| Compound | Symmetry | System | Method | Result |
|---|---|---|---|---|
| BaAgSn | P63/mmc | - | optB86b-vdW | N(E) within ~0.2 eV of E_F 1.199 states/eV per atom |
| Co4Hf3V | Im-3m | - | WC | calculated bandgap energy 0.0 eV |
| rhombohedral In4NPAs2 | R3m | - | HSE | bulk modulus B 70 GPa |
| orthorhombic Au3W | Pmmm | constrained to the WPt3 lattice | EAM (force field) | lowest ω_opt(Γ) (< 0 if imaginary) 48.19 cm-1 |
| Al2Ga2S5Se | C2 | - | r²SCAN | lowest ω_opt(Γ) (< 0 if imaginary) 84.61 cm-1 |
| cubic SnFeRuZr | F-43m | uniaxially strained by +1.6% along [110] | r²SCAN | D_calc 9.517 g/cm^3; average nearest-neighbour interatomic distance 2.730 Å; minimum distance from Ru to its nearest neighbors 2.733 Å; longest Ru bond length in the first coordination shell 2.767 Å; average strain perpendicular to the loading direction -0.399 % |
| Sc3Ni2Hg | P4/mmm | - | HSE | formation energy per atom -0.5 eV per atom |
| tetragonal AlZnBSe4 | I-4 | - | HSE | formation energy per atom -0.7 eV per atom |
| tetragonal NiTa | P4/mmm | constrained to the TaPd lattice | rMS-RPBEl | net magnetization 0.1 μB/atom |
| Ti2TaAl3 | Pmmm | - | DFT-LDA | V/N 16 Å³ per atom |
| monoclinic InNaRb2Br4 | P2/m | - | HSE06+BSE | real part of the complex refractive index at 589 nm with excitonic effects 2.138 |
| trigonal MgKPCl6 | P312 | biaxially strained by +1.2% in the (10-10) plane | SevenNet-0+D3(BJ) (machine-learned potential) | strain energy E_s -45.17 meV/atom; ⟨σ_∥⟩ (tension positive) -0.134 GPa |